First-principles data

At the PET-MAD-S 1.6 (machine-learned potential) level, D019 SnTi3 (+1.5% uniaxial strain along [0001], other dimensions held) shows a strain energy E_s of 2.333 meV atom⁻¹ and a uniaxial stress (+ tensile, − compressive) of 2.772 GPa.
According to PBEsol, silver chloride (AgCl) (space group No. 160) has a bulk elastic modulus of 39 GPa. Experiment gives AgCl (Fm-3m) a bulk modulus of 43.4 GPa (295 K, derived from single-crystal elastic constants).
At the r2SCAN level, Al4Cu5 (space group No. 139) (-3% uniaxial strain along [100]) shows a mean atomic volume of 12.7 Å³/atom.
According to PBEsol, ordered BaSe0.8Te0.2 (space group No. 87) (remark: doubtful: two programs disagree under PBEsol) has a computed electronic band gap of 1.65 eV.
According to LDA, B2 FeCo (+1.5% biaxial strain in the (110) plane) has a density of electronic states g(E) within roughly 0.2 eV on either side of the Fermi level of 0.923 states/eV per atom, an average v_F of 3.244 10⁵ m/s, a spin polarization near the Fermi level of -65.98 %, a maximum local spin moment of 2.613 μB, a magnetocrystalline anisotropy per atom (positive favours an easy axis over an easy plane) of -0.026 meV atom⁻¹ and a magnetocrystalline anisotropy energy per unit volume (positive values favor an easy axis) of -0.386 MJ/m³. Experimentally, unstrained Fe0.5Co0.5 (alloy) has a magnetic anisotropy constant of -0.0068 MJ/m³ (293 K, K1; composition in %). Experimentally, unstrained FeCo (ordered CsCl type, Pm-3m) has an ordered moment of 3.05 μB (for Fe, approximate).
According to HSE06, Al5In2As4P3 (space group No. 160) (at 1 GPa) has a computed electronic band gap of 1.43 eV.
At the LDA level, Mo2TiHfSi8 (space group No. 3) shows a computed electronic band gap of 0.00 eV.
According to LDA, Y2Mg3O6 (space group No. 160) has a computed minimum direct band gap of 2.136 eV.
At the PBEsol level, AlCu3Mn4 (space group No. 71) (at 6 GPa) shows a density of electronic states g(E) within roughly 0.2 eV on either side of the Fermi level of 0.814 states/eV per atom.
At the r2SCAN level, MnMg6As2 (space group No. 189) (P-62m order with 50% unlike pairs) shows a magnetic moment per atom of 0.46 Bohr magnetons per atom.
At the r2SCAN+D3(BJ)-ATM+SOC level, GaAl2Ir3Sr3Ba3 (space group No. 8) (+1.6% uniaxial strain along [010]) shows a density of electronic states g(E) within roughly 0.4 eV on either side of the Fermi level of 0.766 states/eV per atom.
At the HSE06 level, V2CrRh9 (space group P4/mmm) shows a density of electronic states g(E) within roughly 0.4 eV on either side of the Fermi level of 0.629 states/eV per atom, a spin polarization near the Fermi level of 8.00 % and a maximum local spin moment of 3.431 μB.
At the r2SCAN level, ordered Sn0.5625Si0.4375 (space group No. 156) shows a mean atomic volume of 28.1 Å³/atom.
According to r2SCAN, Al7NiRh2Ru4 (space group No. 12) has a minimum first-shell distance around Ru of 2.530 angstrom and a distance from Ru to its farthest first-shell neighbor of 2.992 angstrom.
At the PET-OMat-S (machine-learned potential) level, Zn3MgS3Te (space group No. 160) shows a lowest Γ-point phonon frequency excluding acoustic modes (imaginary reported as negative) of 43.95 cm^-1.
According to PET-MAD-S 1.6 (machine-learned potential), Al2GaIn5N4Sb4 (space group No. 6) has a lowest Γ-point phonon frequency excluding acoustic modes (imaginary reported as negative) of 31.78 cm^-1.
According to r2SCAN+D3(BJ), CH4N2Se (space group No. 18) (at 2 GPa) has an orientationally averaged effective hole mass (harmonic average) of 0.983 mₑ.
At the PBEsol+DMFT level, SnInNi3S2 (space group No. 166) (+1.5% biaxial strain in the (0001) plane, other dimensions held) shows a largest lasting magnetic moment of any d shell in the paramagnetic regime of 0.062 μB, a highest instantaneous on-site magnetic moment of the d electrons of 0.985 μB and a mass enhancement m*/m of 1.231.
According to PET-OMat-S (machine-learned potential), ZrTa2SiC4 (space group R3m) has a mean atomic volume of 11.1 Å³/atom.
According to PET-OMat-S (machine-learned potential), CoMgGe (space group No. 129) has a modulus of rigidity (Hill average) of 44.70 GPa, a Hill-averaged Young's modulus of 114.9 GPa, a second-order elastic constant C11 of 157.1 GPa, a second-order elastic constant C12 of 53.21 GPa, a second-order elastic constant C13 of 58.70 GPa and a second-order elastic constant C33 of 146.9 GPa.
According to r2SCAN, Cs2GeCl5Br (space group No. 107) (-1.5% uniaxial strain along [001]) has a mean atomic volume of 31.2 Å³/atom.
At the PBEsol level, PtPdSb4 (space group R-3m) shows a density of electronic states g(E) within roughly 0.4 eV on either side of the Fermi level of 0.338 states/eV per atom and a relative energy E_rel (reference: P4/mmm ordering) of 0.721 meV atom⁻¹.
At the PBEsol+DMFT level, RuNi2Pt2Pd (space group P4/mmm) (+1% biaxial strain in the (001) plane) shows a largest lasting magnetic moment of any d shell in the paramagnetic regime of 0.376 μB, a highest instantaneous on-site magnetic moment of the d electrons of 1.617 μB and a mass enhancement m*/m of 1.820.
At the TASK level, Pb5CdSeTe5 (space group P3m1) (on the lattice of Pb5ZnSeTe5) shows a m_e* of 0.19 mₑ.
According to PBEsol, Al2Ga5As4P3 (space group No. 160) has a computed minimum direct band gap of 1.014 eV.
According to OFR2, Zr2Pt6B (space group Fm-3m) has a computed electronic band gap of 0.00 eV.
At the PBEsol level, V4Fe7RhSi4 (space group P-43m) shows a mean atomic volume of 11.1 Å³/atom.
At the WC level, TlY3C (space group No. 221) (on the lattice of Sc3TlC) shows a density of electronic states g(E) within roughly 0.2 eV on either side of the Fermi level of 0.250 states/eV per atom.
At the optB88-vdW level, Sb2InSn (space group No. 123) (-2% biaxial strain in the (001) plane) shows a mean atomic volume of 29.4 Å³/atom.
According to r2SCAN+rVV10, MoCrCN (space group No. 156) (+1% biaxial strain in the (0001) plane) has a density of electronic states g(E) within roughly 0.2 eV on either side of the Fermi level of 0.513 states/eV per atom, an average v_F of 3.983 10⁵ m/s, a strain energy E_s of 3.926 meV atom⁻¹ and an average of the two in-plane principal stresses (tension taken as positive) of 6.883 GPa.
According to PET-OMat-S (machine-learned potential), yttrium orthoaluminate perovskite (+2% biaxial strain in the (100) plane) has a strain energy E_s of 9.238 meV atom⁻¹ and an average of the two in-plane principal stresses (tension taken as positive) of 6.915 GPa.
According to r2SCAN, PtPdSe4 (space group No. 29) has a mean atomic volume of 20.0 Å³/atom.